hexagonal Pb3Ti5 (P63/mcm), +2.4% [0001] uniaxial strain, lateral dimensions fixed by DFT (r2SCAN) => mean distance to the nearest neighbour 2.798 Å, shortest distance from Pb to its first shell of neighbours 2.787 Å, longest distance from Pb to its first shell of neighbours 3.359 Å
orthorhombic ordered CdSe0.4Te0.6 (Immm) by PET-OMat-S (machine-learned potential) => volume 26.8 Å³/atom
trigonal Au2Pt7 (P-31m) by r²SCAN+rVV10 => density of states within about 0.2 eV of the Fermi level 1.212 states/eV per atom
Mg3WN4 (C2/m), +1% biaxial strain in the (001) plane, other dimensions held by hybrid DFT (HSE06) => calculated smallest direct gap 3.811 eV, hole mass (harmonic mean over directions) 0.838 m_e, energy relative to the unstrained cell 1.534 meV/atom, mean in-plane stress, positive in tension 2.121 GPa
cubic Ca2O7Ta2 (Fd-3m) by DFT (PBEsol) => hole mass (harmonic mean over directions) 1.563 m_e
FePd3 (Pmmn), spins up-down-up-down by DFT (PBEsol) => largest spin moment on one atom 3.215 μB, energy relative to the parallel start 158.7 meV per Fe atom, density of states within about 0.4 eV of the Fermi level 1.077 states/eV per atom; vs experiment: FePd3 (Cu3Au type, Pm-3m): ordered moment = 2.73 μB (for Fe, 300 K, neutron diffraction and magnetization)
trigonal ordered SnZrS3.5Se0.5 (P3m1) by PET-OMat-S+D3(BJ) (machine-learned potential) => volume 22.5 Å³/atom
LuZnPTe (R-3m) by HSE06+D3(BJ) (remark: doubtful: it includes the strain energy of another functional's geometry) => energy of formation -0.96 eV/atom
rhombohedral CuGa12Nb8Ni3 (R-3m) by DFT (r2SCAN) => volume 14.6 Å³/atom
BeZn3S4 (P-43m) by DFT (LDA) => hole mass (harmonic mean over directions) 0.444 m_e
Ce2Rh3Al (R-3m) by DFT (PBEsol) (remark: without LO-TO splitting) => top optical phonon 389 cm-1
tetragonal Cl4FePd (I-4), moments aligned in the same direction by WC => net moment 0.67 μB/atom